DFT results

We ran LAK on r²SCAN geometries on an O atom (neighbours In at 2.21 Å (which has 4 O), Zn at 2.22 Å (5 O), In at 2.33 Å (6 O), In at 2.33 Å (5 O); 2.26 Å from the defect) at an O vacancy with one H 3.1 Å away (charge 0; as H on metal; the missing O was bonded to 3 In and 1 Zn; the metals nearest to the vacant site are In at 1.8 Å, In at 2.2 Å, In at 2.2 Å, In at 3.4 Å and In at 3.5 Å) in amorphous In-Zn-O with In:Zn = 2:1 (remark: not checked against measurements; a learned potential made the glass; the structure isn't a minimum in HSE06; this form is never the stable one in HSE06) and found that its isotropic ¹⁷O hyperfine constant a_iso is -55.2 MHz, its ¹⁷O hyperfine principal value (smallest in magnitude) is -42.7 MHz, its intermediate-magnitude ¹⁷O A-tensor principal component is -43.0 MHz and its principal value of A(¹⁷O) with the largest magnitude is -79.9 MHz. We ran hybrid DFT (HSE06) on interstitial W in orthorhombic Sb2Se3 in Pnma (remark: a lower state may be missing; a charge may not be stable; a further charge may be stable; this method missed its lab check) and found that its highest thermodynamically stable charge state is 6 e and its q_min (lowest stable charge state) is -4 e. When an O atom (of a hydroxyl; neighbours Zn at 2.04 Å (which has 4 O), Zn at 2.06 Å (4 O), In at 2.47 Å (6 O); H at 0.989 Å; 0.99 Å from the defect) at interstitial H (charge +1; as a hydroxyl; nearest metals Zn at 2.4 Å, Zn at 2.4 Å, Zn at 2.5 Å, In at 2.7 Å and Zn at 2.7 Å) in amorphous In-Zn oxide (In:Zn = 1:5) is calculated with DFT (r2SCAN) (remark: such values missed their lab check; a learned potential made the glass), the ¹⁷O quadrupolar coupling constant C_Q is -4.06 MHz and the η (EFG) is 0.50. When a dangling-bond C adatom (over second-layer C, Si3 backbonds) near SiO2/4H-SiC on the polar faces (0.5 Å into the amorphous SiO2 from interface 1, the Si face, (0001), of 4H-SiC against SiO2, total charge 0, reaction: among the atoms of C• + H2O, a step that breaks Si-C and O-H and forms C-H) is calculated with r²SCAN+rVV10 (remark: one path at one site in one model; a more direct path may be much lower; the start is hardly a minimum; not checked against measurements), the barrier for the forward reaction is 0.00 eV.